MACE-MPA-0 (machine-learned potential) gives HfIn2Ru8Sc5 (#10) a VRH shear modulus G of 65.33 GPa, a Young's modulus (Voigt–Reuss–Hill average) of 170.2 GPa, a Poisson's ratio (Voigt–Reuss–Hill average) of 0.303, a polycrystalline longitudinal elastic wave velocity v_l of 5.079 km s⁻¹, a v_t (polycrystal) of 2.702 km s⁻¹ and an elastic Debye temperature θ_D of 351.5 K.
PET-OMat-S (machine-learned potential) gives Cs3O4Os (#139) a VRH shear modulus G of 8.33 GPa, a Young's modulus (Voigt–Reuss–Hill average) of 22.76 GPa, an elastic modulus C11 of 58.21 GPa, an elastic modulus C12 of 27.37 GPa, an elastic modulus C13 of 16.53 GPa and an elastic modulus C33 of 33.34 GPa.
PET-OMat-S (machine-learned potential) gives Ga2MnO8Sb (#65) a VRH shear modulus G of 58.91 GPa, a Young's modulus (Voigt–Reuss–Hill average) of 158.5 GPa, a Poisson's ratio (Voigt–Reuss–Hill average) of 0.345, a polycrystalline longitudinal elastic wave velocity v_l of 6.602 km s⁻¹, a v_t (polycrystal) of 3.211 km s⁻¹ and an elastic Debye temperature θ_D of 486.6 K.
PET-OMat-S (machine-learned potential) predicts that Br3Hg (#5) has a VRH shear modulus G of 1.43 GPa, a Young's modulus (Voigt–Reuss–Hill average) of 3.56 GPa, a Poisson's ratio (Voigt–Reuss–Hill average) of 0.244, a polycrystalline longitudinal elastic wave velocity v_l of 1.009 km s⁻¹, a v_t (polycrystal) of 0.587 km s⁻¹ and an elastic Debye temperature θ_D of 54.90 K.
SevenNet-l3i5 (machine-learned potential) predicts that Cu3Li (#221) has a VRH shear modulus G of 36.22 GPa, a Young's modulus (Voigt–Reuss–Hill average) of 97.35 GPa, an elastic modulus C11 of 128.2 GPa, an elastic modulus C12 of 91.83 GPa, an elastic modulus C44 of 57.26 GPa and a Poisson's ratio (Voigt–Reuss–Hill average) of 0.344.
PET-OMAD-S (machine-learned potential) predicts that Cd3Pb2SnTe6 (#156) has a VRH shear modulus G of 19.21 GPa, a Young's modulus (Voigt–Reuss–Hill average) of 50.62 GPa, an elastic modulus C11 of 70.04 GPa, an elastic modulus C12 of 30.16 GPa, an elastic modulus C13 of 37.54 GPa and an elastic modulus C33 of 66.39 GPa.
SevenNet-0+D3(BJ) (machine-learned potential) predicts that Br8C10 (#14) has a VRH shear modulus G of 3.90 GPa, a Young's modulus (Voigt–Reuss–Hill average) of 10.32 GPa and a Poisson's ratio (Voigt–Reuss–Hill average) of 0.323.
PET-OMat-S (machine-learned potential) gives NiPdSiSr (#187) a VRH shear modulus G of 25.57 GPa, a Young's modulus (Voigt–Reuss–Hill average) of 68.16 GPa, a structural energy difference relative to the R3m form of -0.39 meV atom⁻¹, a Poisson's ratio (Voigt–Reuss–Hill average) of 0.333, a polycrystalline longitudinal elastic wave velocity v_l of 4.189 km s⁻¹ and a v_t (polycrystal) of 2.096 km s⁻¹.
PET-OMAD-S (machine-learned potential) gives BeHgSe4Sn (#82) a VRH shear modulus G of 19.44 GPa, a Young's modulus (Voigt–Reuss–Hill average) of 49.59 GPa, an elastic modulus C11 of 52.44 GPa, an elastic modulus C12 of 22.94 GPa, an elastic modulus C13 of 31.95 GPa and an elastic modulus C33 of 54.88 GPa.
PBEsol predicts that Hg6STe5 (#156) has a VRH shear modulus G of 12.99 GPa, a Young's modulus (Voigt–Reuss–Hill average) of 35.41 GPa, an elastic modulus C11 of 60.27 GPa, an elastic modulus C12 of 37.36 GPa, an elastic modulus C13 of 29.11 GPa and an elastic modulus C33 of 74.94 GPa.
PET-MAD-S 1.6 (machine-learned potential) gives Ag2S2SiTe2Zn (#6) a VRH shear modulus G of 17.70 GPa, a Young's modulus (Voigt–Reuss–Hill average) of 47.42 GPa, a highest Γ-point phonon frequency of the simulation cell of 451.4 cm⁻¹, a total-energy difference E − E(ordered Fmm2) of 4.530 meV atom⁻¹, a Poisson's ratio (Voigt–Reuss–Hill average) of 0.340 and a polycrystalline longitudinal elastic wave velocity v_l of 3.735 km s⁻¹.
rev-vdW-DF2 gives AuBiCa (#194) a VRH shear modulus G of 11.13 GPa, a Young's modulus (Voigt–Reuss–Hill average) of 30.94 GPa, an elastic modulus C11 of 95.63 GPa, an elastic modulus C12 of 86.56 GPa, an elastic modulus C13 of 19.60 GPa and an elastic modulus C33 of 46.82 GPa.
MACE-MPA-0 (machine-learned potential) predicts that Ag2MnSb2Se6 (#5) (C2 configuration, 44% heteroatomic pairs) has a VRH shear modulus G of 14.06 GPa, a Young's modulus (Voigt–Reuss–Hill average) of 37.43 GPa, a highest Γ-point phonon frequency of the simulation cell of 215.4 cm⁻¹, a total-energy difference E − E(ordered C2/m) of -3.811 meV atom⁻¹, a Poisson's ratio (Voigt–Reuss–Hill average) of 0.331 and a polycrystalline longitudinal elastic wave velocity v_l of 3.037 km s⁻¹.
PET-OMat-S (machine-learned potential) predicts that SV2Zr (#63) (lattice fixed to that of ZrTi2S) has a VRH shear modulus G of 60.74 GPa, a Young's modulus (Voigt–Reuss–Hill average) of 152.1 GPa, a Poisson's ratio (Voigt–Reuss–Hill average) of 0.252, a polycrystalline longitudinal elastic wave velocity v_l of 5.679 km s⁻¹, a v_t (polycrystal) of 3.269 km s⁻¹ and an elastic Debye temperature θ_D of 425.0 K.
MACE-MPA-0 (machine-learned potential) gives AlIn5P3Sb3 (#38) a VRH shear modulus G of 18.10 GPa, a Young's modulus (Voigt–Reuss–Hill average) of 48.65 GPa, a Poisson's ratio (Voigt–Reuss–Hill average) of 0.344, a polycrystalline longitudinal elastic wave velocity v_l of 3.597 km s⁻¹, a v_t (polycrystal) of 1.755 km s⁻¹ and an elastic Debye temperature θ_D of 200.9 K.
PET-OMat-S (machine-learned potential) gives Ga2In5PSb6 (#160) a VRH shear modulus G of 20.04 GPa, a Young's modulus (Voigt–Reuss–Hill average) of 51.46 GPa, an elastic modulus C11 of 69.61 GPa, an elastic modulus C12 of 27.07 GPa, an elastic modulus C13 of 20.88 GPa and an elastic modulus C33 of 81.06 GPa.